First-principles data

PBEsol+DMFT gives YNiIn (#194) a largest persistent d-electron local moment in the paramagnet of 0.066 μB, a largest instantaneous d-electron local moment of 1.020 μB and an effective mass enhancement of 1.196.